Simulation summary

| Compound | Symmetry | System | Theory | Result |
|---|---|---|---|---|
| ordered InAs0.25Sb0.75 | P-4m2, No. 115 | - | PET-OMAD-S (machine-learned potential) | c44 27.80 GPa; Hill-averaged Poisson ratio 0.297; H_V (empirical estimate) 3.071 GPa; longitudinal sound velocity v_l (polycrystalline) 3.526 km s⁻¹; transverse sound velocity v_t of the polycrystalline aggregate 1.894 km s⁻¹; θ_D from elastic constants 196.4 K |
| RbKCu2Se2 | P-3m1 | - | PET-OMat-S+D3(BJ) (machine-learned potential) | c44 19.39 GPa; Hill-averaged Poisson ratio 0.236; longitudinal sound velocity v_l (polycrystalline) 4.033 km s⁻¹; transverse sound velocity v_t of the polycrystalline aggregate 2.370 km s⁻¹; θ_D from elastic constants 270.3 K |
| Al6P5Sb | P3m1, No. 156 | - | PBEsol | c44 31.82 GPa; Hill-averaged Poisson ratio 0.283; H_V (empirical estimate) 6.064 GPa; longitudinal sound velocity v_l (polycrystalline) 6.891 km s⁻¹; transverse sound velocity v_t of the polycrystalline aggregate 3.793 km s⁻¹; θ_D from elastic constants 451.0 K |
| SrPdZn4 | P-6m2, No. 187 | - | PET-OMat-S (machine-learned potential) | c44 29.79 GPa; Hill-averaged Poisson ratio 0.308; longitudinal sound velocity v_l (polycrystalline) 3.934 km s⁻¹; transverse sound velocity v_t of the polycrystalline aggregate 2.074 km s⁻¹; θ_D from elastic constants 258.5 K |
| Ga3AlN3P | P3m1, No. 156 | - | SevenNet-0 (machine-learned potential) | c44 42.59 GPa; Hill-averaged Poisson ratio 0.317; H_V (empirical estimate) 6.918 GPa; longitudinal sound velocity v_l (polycrystalline) 6.023 km s⁻¹; transverse sound velocity v_t of the polycrystalline aggregate 3.117 km s⁻¹; θ_D from elastic constants 435.1 K |
| NaIrSe2 | R-3m, No. 166 | - | PET-OMAD-S (machine-learned potential) | c44 20.05 GPa; Hill-averaged Poisson ratio 0.287; longitudinal sound velocity v_l (polycrystalline) 3.481 km s⁻¹; transverse sound velocity v_t of the polycrystalline aggregate 1.903 km s⁻¹; θ_D from elastic constants 232.2 K |
| LuAu4Sn | P6/mmm, No. 191 | - | PET-OMat-S (machine-learned potential) | c44 8.24 GPa; Hill-averaged Poisson ratio 0.444; longitudinal sound velocity v_l (polycrystalline) 2.655 km s⁻¹; transverse sound velocity v_t of the polycrystalline aggregate 0.844 km s⁻¹; θ_D from elastic constants 104.2 K |
| ZnCdC2N4 | R-3m, No. 166 | 1:1 superlattice | PBEsol | c44 10.05 GPa; Hill-averaged Poisson ratio 0.399; longitudinal sound velocity v_l (polycrystalline) 5.545 km s⁻¹; transverse sound velocity v_t of the polycrystalline aggregate 2.273 km s⁻¹; θ_D from elastic constants 336.6 K |